Relaxed structures from a DFT study of the ligand transfer O* + Hacac → O-H* + acac*, which hands acac to a top Sc atom (originally bonded to 5 O) on bare bixbyite Sc2O3(111)

They can include metastable forms and reference structures, such as a clean host or a free molecule. Learned potentials proposed many of the starting structures, and made any amorphous part.

A slab (C5H8O74Sc48), relaxed in r2SCAN+rVV10 with the first 34 atoms held:
135
Lattice="13.8763 0 0 6.9381 12.0172 0 0 0 25" pbc="T T F"
O 6.898 2.085 6
O 8.621 4.931 6
O 5.295 5.001 6
O 10.243 1.831 6.31
O 3.403 2.231 6.31
O 7.169 7.955 6.31
O 14.059 1.939 6.417
O 8.526 10.889 6.417
O 19.044 11.206 6.417
O 15.714 4.765 6.463
O 10.146 8.044 6.463
O 15.769 11.226 6.463
Sc 6.938 4.006 6.727
Sc 1.949 0.896 6.787
Sc 12.126 1.24 6.786
Sc 6.74 9.881 6.786
Sc 5.207 1.409 6.898
Sc 10.053 3.804 6.898
Sc 5.555 6.804 6.898
Sc 8.414 1.132 7.011
Sc 13.979 3.92 7.026
Sc 3.711 4.165 7.011
Sc 8.689 6.721 7.011
Sc 10.282 9.968 7.026
Sc 17.368 10.146 7.026
O 13.538 6.071 7.293
Sc 15.597 6.64 7.262
Sc 11.828 7.207 7.261
O 15.726 8.689 7.293
O 12.365 9.275 7.293
Sc 14.204 10.188 7.261
O 12.027 3.328 7.557
O 18.856 8.752 7.557
O 10.745 11.954 7.557
O 6.601 0.081 7.74
O 10.506 5.679 7.735
O 3.709 6.26 7.735
O 5.371 3.081 7.998
O 8.526 3.107 8.001
O 6.92 5.826 7.997
O 12.216 0.868 8.791
O 1.584 1.002 8.787
O 7.016 10.147 8.788
O 14.213 3.929 9.039
O 10.17 9.761 9.039
O 17.246 10.347 9.044
O 8.822 0.717 9.211
O 3.154 4.016 9.195
O 8.84 7.283 9.196
O 15.417 6.77 9.276
O 12.037 7.3 9.275
O 14.179 9.963 9.276
Sc 12.368 2.891 9.574
Sc 13.554 5.868 9.598
Sc 15.89 8.804 9.6
Sc 19.048 9.286 9.561
Sc 12.185 9.36 9.597
Sc 10.191 11.858 9.559
Sc 6.945 0.001 9.783
Sc 13.872 0.003 9.783
Sc 3.47 6.002 9.775
Sc 10.408 6.013 9.777
Sc 10.624 0.17 10.037
Sc 1.761 2.739 9.999
Sc 8.646 2.655 9.978
Sc 4.927 3.21 9.957
Sc 7.262 6.144 9.956
Sc 8.425 9.121 10.005
O 6.628 2.044 10.287
O 8.783 4.729 10.275
O 5.402 5.237 10.289
O 11.972 4.745 10.365
O 17.661 7.992 10.361
O 11.996 11.294 10.368
O 3.573 1.67 10.526
O 6.595 8.087 10.527
O 10.637 2.248 10.56
O 13.805 1.874 10.77
O 19.248 11.015 10.789
O 8.598 11.15 10.781
O 13.899 6.19 11.565
O 12.288 8.903 11.562
O 15.43 8.931 11.562
O 17.108 5.748 11.823
O 10.311 6.352 11.819
O 14.216 11.932 11.841
O 10.079 0.039 12.029
O 1.961 3.266 12.007
O 8.783 8.688 12.01
O 8.424 2.774 12.242
Sc 6.609 1.831 12.301
O 5.087 3.324 12.291
Sc 8.989 4.812 12.291
Sc 5.222 5.369 12.303
O 7.275 5.948 12.275
Sc 3.442 1.865 12.535
Sc 12.123 5.295 12.546
Sc 17.101 7.829 12.514
Sc 6.832 8.089 12.536
Sc 12.395 10.876 12.536
Sc 10.495 2.037 12.658
Sc 15.259 5.209 12.667
Sc 10.759 8.208 12.664
Sc 15.613 10.607 12.676
Sc 14.077 2.14 12.771
Sc 13.873 8.007 12.825
Sc 8.687 10.772 12.781
Sc 18.882 11.119 12.8
O 5.037 0.778 13.109
O 12.316 1.137 13.132
O 10.668 3.993 13.09
O 5.097 7.239 13.123
O 1.773 0.809 13.154
O 17.427 9.737 13.202
O 6.76 10.06 13.172
O 13.65 4.068 13.263
O 10.57 10.181 13.262
O 15.522 7.017 13.575
O 12.193 7.087 13.567
O 13.901 9.922 13.576
O 9.811 1.458 14.731
H 7.511 2.394 14.824
H 6.694 0.775 14.862
H 11.065 0.439 15.038
C 8.837 0.762 15.147
C 7.491 1.402 15.279
O 18.283 11.519 15.275
C 15.937 11.422 15.511
H 18.296 9.033 15.589
C 17.191 10.833 15.573
H 15.074 10.838 15.798
H 16.554 8.835 15.901
C 17.425 9.464 16.077
H 7.252 1.526 16.339
H 17.612 9.52 17.155

A slab (C5H8O74Sc48), relaxed in r2SCAN+rVV10 with the first 34 atoms held:
135
Lattice="13.8763 0 0 6.9381 12.0172 0 0 0 25" pbc="T T F"
O 6.898 2.085 6
O 8.621 4.931 6
O 5.295 5.001 6
O 10.243 1.831 6.31
O 3.403 2.231 6.31
O 7.169 7.955 6.31
O 14.059 1.939 6.417
O 8.526 10.889 6.417
O 19.044 11.206 6.417
O 15.714 4.765 6.463
O 10.146 8.044 6.463
O 15.769 11.226 6.463
Sc 6.938 4.006 6.727
Sc 1.949 0.896 6.787
Sc 12.126 1.24 6.786
Sc 6.74 9.881 6.786
Sc 5.207 1.409 6.898
Sc 10.053 3.804 6.898
Sc 5.555 6.804 6.898
Sc 8.414 1.132 7.011
Sc 13.979 3.92 7.026
Sc 3.711 4.165 7.011
Sc 8.689 6.721 7.011
Sc 10.282 9.968 7.026
Sc 17.368 10.146 7.026
O 13.538 6.071 7.293
Sc 15.597 6.64 7.262
Sc 11.828 7.207 7.261
O 15.726 8.689 7.293
O 12.365 9.275 7.293
Sc 14.204 10.188 7.261
O 12.027 3.328 7.557
O 18.856 8.752 7.557
O 10.745 11.954 7.557
O 6.601 0.08 7.738
O 10.507 5.675 7.739
O 3.708 6.259 7.742
O 5.37 3.081 7.996
O 8.525 3.109 7.998
O 6.919 5.828 8.001
O 12.215 0.867 8.788
O 1.575 1.003 8.784
O 7.015 10.152 8.785
O 14.212 3.929 9.039
O 10.173 9.76 9.037
O 17.245 10.346 9.038
O 8.821 0.718 9.201
O 3.151 4.02 9.205
O 8.845 7.275 9.201
O 15.413 6.771 9.279
O 12.034 7.299 9.28
O 14.176 9.963 9.277
Sc 12.385 2.9 9.56
Sc 13.553 5.874 9.602
Sc 15.886 8.801 9.591
Sc 19.057 9.271 9.562
Sc 12.183 9.36 9.607
Sc 10.191 11.858 9.556
Sc -0.001 0 9.78
Sc 6.936 0.001 9.783
Sc 3.483 6.002 9.792
Sc 10.402 6.01 9.784
Sc 10.622 0.157 10.002
Sc 1.764 2.738 10.001
Sc 8.628 2.657 9.96
Sc 4.928 3.224 9.973
Sc 7.245 6.145 9.975
Sc 8.427 9.117 9.998
O 6.641 2.05 10.282
O 8.782 4.718 10.29
O 5.396 5.246 10.308
O 11.974 4.74 10.372
O 17.65 8.002 10.355
O 11.992 11.295 10.371
O 3.561 1.665 10.518
O 10.643 2.257 10.528
O 6.615 8.095 10.524
O 13.794 1.87 10.78
O 19.237 11.008 10.784
O 8.595 11.158 10.777
O 13.893 6.196 11.571
O 12.289 8.908 11.576
O 15.437 8.945 11.563
O 17.105 5.757 11.847
O 10.309 6.342 11.836
O 14.207 11.937 11.833
O 10.071 0.061 12.007
O 1.952 3.264 12.007
O 8.804 8.711 11.996
O 5.073 3.3 12.21
Sc 6.603 1.838 12.302
O 8.449 2.741 12.278
Sc 8.985 4.807 12.303
O 7.276 5.941 12.266
Sc 5.216 5.37 12.376
Sc 3.452 1.873 12.525
Sc 10.531 2.049 12.538
Sc 17.092 7.872 12.509
Sc 12.123 5.297 12.556
Sc 6.874 8.097 12.564
Sc 12.4 10.89 12.559
Sc 15.259 5.212 12.66
Sc 10.759 8.214 12.676
Sc 15.601 10.616 12.669
Sc 14.077 2.137 12.778
Sc 13.872 8.013 12.844
Sc 8.699 10.786 12.774
Sc 18.86 11.121 12.776
O 5.084 7.335 12.992
O 5.043 0.792 13.113
O 10.671 3.971 13.107
O 1.77 0.817 13.162
O 12.285 1.124 13.16
O 6.768 10.09 13.196
O 13.65 4.064 13.27
O 17.397 9.799 13.28
O 10.573 10.187 13.279
O 15.522 7.016 13.587
O 12.195 7.087 13.577
O 13.916 9.932 13.577
H 6.82 6.266 14.565
O 5.6 5.2 14.663
O 7.246 7.139 14.847
H 16.691 5.931 15.259
H 3.405 4.25 15.465
C 4.893 5.774 15.544
H 6.819 9.652 15.529
C 3.514 5.279 15.809
C 6.47 7.615 15.826
C 5.35 6.936 16.225
C 6.899 8.926 16.349
H 7.949 8.887 16.648
H 3.25 5.351 16.864
H 4.73 7.371 16.995
H 6.282 9.243 17.185

A slab (C5H8O74Sc48), relaxed in r2SCAN+rVV10 with the first 34 atoms held:
135
Lattice="13.8763 0 0 6.9381 12.0172 0 0 0 25" pbc="T T F"
O 6.898 2.085 6
O 8.621 4.931 6
O 5.295 5.001 6
O 10.243 1.831 6.31
O 3.403 2.231 6.31
O 7.169 7.955 6.31
O 14.059 1.939 6.417
O 8.526 10.889 6.417
O 19.044 11.206 6.417
O 15.714 4.765 6.463
O 10.146 8.044 6.463
O 15.769 11.226 6.463
Sc 6.938 4.006 6.727
Sc 1.949 0.896 6.787
Sc 12.126 1.24 6.786
Sc 6.74 9.881 6.786
Sc 5.207 1.409 6.898
Sc 10.053 3.804 6.898
Sc 5.555 6.804 6.898
Sc 8.414 1.132 7.011
Sc 13.979 3.92 7.026
Sc 3.711 4.165 7.011
Sc 8.689 6.721 7.011
Sc 10.282 9.968 7.026
Sc 17.368 10.146 7.026
O 13.538 6.071 7.293
Sc 15.597 6.64 7.262
Sc 11.828 7.207 7.261
O 15.726 8.689 7.293
O 12.365 9.275 7.293
Sc 14.204 10.188 7.261
O 12.027 3.328 7.557
O 18.856 8.752 7.557
O 10.745 11.954 7.557
O 6.601 0.08 7.738
O 10.507 5.675 7.739
O 3.708 6.259 7.742
O 5.37 3.081 7.996
O 8.525 3.109 7.998
O 6.919 5.828 8.001
O 12.215 0.867 8.789
O 1.575 1.003 8.784
O 7.015 10.153 8.785
O 14.212 3.929 9.039
O 10.174 9.76 9.037
O 17.245 10.346 9.038
O 8.821 0.718 9.201
O 3.151 4.02 9.205
O 8.845 7.275 9.201
O 15.413 6.771 9.279
O 12.035 7.299 9.279
O 14.176 9.963 9.277
Sc 12.385 2.9 9.56
Sc 13.553 5.874 9.602
Sc 15.886 8.801 9.591
Sc 19.057 9.271 9.562
Sc 12.183 9.36 9.607
Sc 10.191 11.859 9.556
Sc -0.001 0.001 9.78
Sc 6.936 0.002 9.783
Sc 3.483 6.002 9.792
Sc 10.402 6.011 9.784
Sc 10.621 0.157 10.003
Sc 1.764 2.738 10.001
Sc 8.628 2.657 9.96
Sc 4.928 3.224 9.973
Sc 7.245 6.145 9.975
Sc 8.427 9.116 9.997
O 6.641 2.05 10.282
O 8.782 4.717 10.29
O 5.396 5.246 10.307
O 11.974 4.741 10.372
O 17.65 8.002 10.355
O 11.992 11.295 10.371
O 3.562 1.665 10.517
O 10.643 2.257 10.528
O 6.614 8.095 10.524
O 13.794 1.87 10.781
O 19.237 11.008 10.784
O 8.595 11.158 10.777
O 13.893 6.197 11.571
O 12.288 8.908 11.576
O 15.437 8.945 11.564
O 17.106 5.757 11.847
O 10.309 6.342 11.835
O 14.207 11.938 11.833
O 10.071 0.062 12.007
O 1.952 3.265 12.006
O 8.804 8.71 11.995
O 5.073 3.3 12.211
Sc 6.603 1.838 12.302
O 8.449 2.741 12.278
Sc 8.985 4.807 12.303
O 7.276 5.94 12.264
Sc 5.215 5.37 12.376
Sc 3.452 1.873 12.524
Sc 10.531 2.049 12.538
Sc 17.092 7.873 12.509
Sc 12.123 5.297 12.556
Sc 6.874 8.097 12.562
Sc 12.4 10.89 12.559
Sc 15.258 5.212 12.659
Sc 10.758 8.214 12.676
Sc 15.601 10.617 12.669
Sc 14.077 2.137 12.778
Sc 13.872 8.014 12.845
Sc 8.699 10.785 12.773
Sc 18.86 11.12 12.776
O 5.085 7.335 12.994
O 5.043 0.792 13.112
O 10.671 3.972 13.106
O 1.77 0.817 13.162
O 12.286 1.124 13.16
O 6.768 10.089 13.197
O 13.649 4.065 13.269
O 17.397 9.799 13.28
O 10.572 10.187 13.278
O 15.522 7.016 13.586
O 12.195 7.087 13.577
O 13.916 9.932 13.577
H 6.829 6.267 14.558
O 5.603 5.208 14.665
O 7.263 7.136 14.837
H 16.704 5.959 15.264
H 3.405 4.276 15.483
C 4.906 5.789 15.548
H 6.842 9.654 15.537
C 3.523 5.306 15.82
C 6.5 7.615 15.826
C 5.379 6.943 16.232
C 6.945 8.921 16.348
H 8.003 8.879 16.614
H 3.261 5.388 16.875
H 4.77 7.38 17.009
H 6.354 9.232 17.204
